Calculated properties

NbB₂ (P6/mmm, no. 191), lattice fixed to that of WB₂ by PBEsol+DMFT → largest long-lived d-shell local moment in the paramagnetic state 0.029 μB, largest instantaneous d-shell magnetic moment 1.675 μB, mass enhancement m*/m 1.065
SrGd₂NiO₅ (Immm, no. 71) by PBEsol+DMFT → largest long-lived d-shell local moment in the paramagnetic state 1.826 μB, largest instantaneous d-shell magnetic moment 1.881 μB
Zr2PdSi2 (Immm) by PBEsol+DMFT → largest long-lived d-shell local moment in the paramagnetic state 0.026 μB, largest instantaneous d-shell magnetic moment 0.794 μB, mass enhancement m*/m 1.006
Zr₂W₃TiC₆ (P4mm, no. 99) by PBEsol+DMFT → largest long-lived d-shell local moment in the paramagnetic state 0.019 μB, largest instantaneous d-shell magnetic moment 1.512 μB, mass enhancement m*/m 1.014